Computed values

## InGaZnO4 (amorphous), Zn atom (bonded to 4 O; 3.46 Å from the defect) at an O vacancy holding two H (charge +2; as one H on metal and a hydroxyl; the missing O was bonded to 3 In; nearest metals In at 2.0 Å, In at 2.1 Å, In at 2.3 Å, Zn at 3.1 Å and In at 3.2 Å)
LAK on r²SCAN geometries results
remark: such values missed their lab check; a learned potential made the glass
zinc-67 quadrupolar coupling C_Q: 24.3 MHz

## 6-atom Ti cluster adsorbed on Si(111) whose top Si atoms each carry one CH3, minimum-energy configuration found, non-reacted with the surface
rev-vdW-DF2 results
remark: the same calculation in r2SCAN+rVV10 missed its lab check; may include a change of the surface itself; rests on an intact structure that is metastable against reacting with the surface
energy per metal atom referenced to the bulk phase of the metal: 2.31 eV
cluster binding energy per atom with respect to atoms in vacuum (> 0 if bound): 3.08 eV
reaction energy for dissociation into adsorbed fragments of 4 and 2 atoms: 3.79 eV
reaction energy for dissociation into adsorbed fragments of 3 and 3 atoms: 5.40 eV